{"formula": "Fe2MnGa", "sg": "I4/mmm, #139", "xc": "r²SCAN", "volume per atom [Å3/atom]": 13.1}